HSE06 hybrid DFT run on C on O's site near the interface of amorphous SiO2 on amorphous InGaZnO4, 1.7 Å into the amorphous InGaZnO4 from interface 1 (remark: one site in one model; shallow levels aren't counted; includes a wider rearrangement of the stack; its depth differs with its charge) finished: equilibrium charge state over the entire bandgap of amorphous InGaZnO4 = 6 e